Calculated properties

gas-phase ion-pair formation e⁻ + ZnMePh → ZnPh⁺ + CH3⁻ + e⁻ / r²SCAN-D4//ωB97X-D3(BJ) (remark: not checked against measurements) / thermodynamic threshold (T = 0 K) 10.24 eV
gas-phase dissociative ionization e⁻ + SeMe(vinyl) → Se(vinyl)⁺ (rearranged) + CH3 + 2 e⁻ / ωB97M-V//ωB97X-D3(BJ) (remark: not checked against measurements; a ground state's spin is unsure) / thermodynamic threshold (T = 0 K) 11.13 eV
ion-pair production in the gas phase (e + SnF2I → SnF2⁺ + I⁻ + e) / r²SCAN-D4//ωB97X-D3(BJ) (remark: not checked against measurements) / thermodynamic threshold (T = 0 K) 8.63 eV
dissociative ionization of gaseous Pt(CO)2(NH3) to Pt(CO)(NH3)⁺ + CO + 2e⁻ by electron impact / CCSD(T)//ωB97X-D3(BJ) (remark: not checked against measurements) / thermodynamic threshold (T = 0 K) 8.47 eV
electron-capture-induced dissociation of vapor-phase B(OH) into OH and B⁻ / PBE0-D3(BJ)//ωB97X-D3(BJ) (remark: not checked against measurements) / thermodynamic threshold (T = 0 K) 6.20 eV
gas-phase dissociative ionization e⁻ + HfCl3(NEt2) → HfCl2(NEt2)⁺ (rearranged) + Cl + 2 e⁻ / r²SCAN-D4//ωB97X-D3(BJ) (remark: not checked against measurements) / thermodynamic threshold (T = 0 K) 11.63 eV
the gas-phase ion-pair formation e⁻ + BF2Cl → BFCl⁺ + F⁻ + e⁻ / B2GP-PLYP-D3(BJ)//ωB97X-D3(BJ) (remark: not checked against measurements) / thermodynamic threshold (T = 0 K) 11.65 eV
the gas-phase dissociative ionization e⁻ + TeH(SiMe3) → TeH + SiMe3⁺ + 2 e⁻ / PBE0-D3(BJ)//ωB97X-D3(BJ) (remark: not checked against measurements) / thermodynamic threshold (T = 0 K) 9.13 eV
gas-phase dissociative ionization e⁻ + AlEtCl → AlEt + Cl⁺ + 2 e⁻ / B2GP-PLYP-D3(BJ)//ωB97X-D3(BJ) (remark: not checked against measurements) / thermodynamic threshold (T = 0 K) 16.56 eV
gas-phase dissociative ionization e⁻ + BiPh3 → BiPh2⁺ + Ph + 2 e⁻ / r²SCAN-D4//ωB97X-D3(BJ) (remark: not checked against measurements) / thermodynamic threshold (T = 0 K) 9.09 eV
gas-phase EI fragmentation Si(SiCl3)Cl2 + e⁻ → [Si(SiCl3)Cl]⁺ + Cl + 2e⁻ / CCSD(T)//ωB97X-D3(BJ) (remark: not checked against measurements) / thermodynamic threshold (T = 0 K) 11.92 eV
gas-phase EI fragmentation SbHBr + e⁻ → [SbH]⁺ + Br + 2e⁻ / B2GP-PLYP-D3(BJ)//ωB97X-D3(BJ) (remark: not checked against measurements) / thermodynamic threshold (T = 0 K) 11.20 eV
gas-phase dissociative electron attachment e⁻ + GeMeCl3 → GeMeCl2 + Cl⁻ / CCSD(T)//ωB97X-D3(BJ) (remark: not checked against measurements) / thermodynamic threshold (T = 0 K) 0.54 eV
the gas-phase ion-pair formation e⁻ + ZrCl2(OH)2 → ZrCl2(OH)⁺ + OH⁻ + e⁻ / CCSD(T)//ωB97X-D3(BJ) (remark: not checked against measurements) / thermodynamic threshold (T = 0 K) 11.08 eV
the gas-phase dissociative ionization e⁻ + BCl(AsH3) → BCl⁺ + AsH3 + 2 e⁻ / CCSD(T)//ωB97X-D3(BJ) (remark: not checked against measurements; the neutral has a lower form) / thermodynamic threshold (T = 0 K) 10.00 eV
gas-phase dissociative ionization e⁻ + Ni(EtCp)H → NiH + EtCp⁺ + 2 e⁻ / ωB97M-V//ωB97X-D3(BJ) (remark: not checked against measurements; a ground state's spin is unsure) / thermodynamic threshold (T = 0 K) 10.59 eV
gas-phase dissociative ionization e⁻ + GaMe2(O2CH) → GaMe2 + O2CH⁺ (rearranged) + 2 e⁻ / ωB97M-V//ωB97X-D3(BJ) (remark: not checked against measurements) / thermodynamic threshold (T = 0 K) 12.56 eV
gas-phase dissociative electron attachment e⁻ + Ru(OMe) → Ru + OCH3⁻ / B2GP-PLYP-D3(BJ)//ωB97X-D3(BJ) (remark: not checked against measurements; an atom's spin-orbit lowering may be too small) / thermodynamic threshold (T = 0 K) 1.28 eV
appearance of Br⁺ from gaseous WOBr3 under electron impact (co-products: WOBr2 + 2 e⁻) / r²SCAN-D4//ωB97X-D3(BJ) (remark: not checked against measurements; a ground state's spin is unsure) / thermodynamic threshold (T = 0 K) 15.17 eV
the gas-phase dissociative ionization e⁻ + HMe-amd → CH3NHCNCH3⁺ + CH3 + 2 e⁻, parent molecule: N,N'-dimethylacetamidine / CCSD(T)//ωB97X-D3(BJ) / thermodynamic threshold (T = 0 K) 9.50 eV
gas-phase dissociative electron attachment e⁻ + SiMe2F2 → SiMe2F⁻ + F / CCSD(T)//ωB97X-D3(BJ) (remark: not checked against measurements) / thermodynamic threshold (T = 0 K) 5.87 eV
gas-phase dissociative ionization e⁻ + Al(C5Me5)Me → Al(C5Me5) + CH3⁺ + 2 e⁻ / PBE0-D3(BJ)//ωB97X-D3(BJ) (remark: not checked against measurements) / thermodynamic threshold (T = 0 K) 11.17 eV
ion-pair production in the gas phase (e + ZrOI2 → ZrOI⁺ + I⁻ + e) / PBE0-D3(BJ)//ωB97X-D3(BJ) (remark: not checked against measurements) / thermodynamic threshold (T = 0 K) 7.72 eV
gas-phase dissociative electron attachment e⁻ + TaF5(NCMe) → TaF4(NCMe) + F⁻, NCMe: acetonitrile / r²SCAN-D4//ωB97X-D3(BJ) (remark: not checked against measurements) / thermodynamic threshold (T = 0 K) 3.02 eV